DFT results

At the PET-OMAD-S (machine-learned potential) level, HfSH2 in R3m shows a B_0 of 133 GPa.
According to PBEsol, SrLiSi (strontium lithium silicide) in P63/mmc, No. 194 has a B_0 of 36 GPa.
According to PET-OMAD-S (machine-learned potential), CaMgSi (calcium magnesium silicide) in P4/nmm, No. 129 has a B_0 of 49 GPa.
According to PET-OMAD-S+D3(BJ) (machine-learned potential), Sr2SeI2 in P-3m1, No. 164 has a B_0 of 25 GPa.
According to PET-MAD-S 1.6 (machine-learned potential), FrCsAgGaF6 in F-43m, No. 216 has a B_0 of 48 GPa.
At the PET-OMAD-S (machine-learned potential) level, MoV2B6 in P6/mmm shows a B_0 of 261 GPa.
According to MACE-MPA-0 (machine-learned potential), LiAgGa2Se4 (lithium silver gallium selenide) in I-4, No. 82 has a B_0 of 38 GPa.
At the PET-OMAD-S (machine-learned potential) level, In4BSb5 in Imm2, No. 44 shows a B_0 of 47 GPa.
At the LDA level, intermetallic PdSn2 in Fm-3m, No. 225 shows a B_0 of 101 GPa.
Experimentally, TiO2 (P42/mnm) has a bulk modulus of 215.5 GPa (rutile, adiabatic, ultrasonic). At the PBEsol level, rutile TiO2 in P42/mnm shows a B_0 of 227 GPa.
According to PET-OMat-S (machine-learned potential), Cu4Cd2SiGeS8 in Pm has a B_0 of 70 GPa.
At the PET-MAD-S 1.6 (machine-learned potential) level, In4Al2PAs5 in P3m1, No. 156 shows a B_0 of 62 GPa.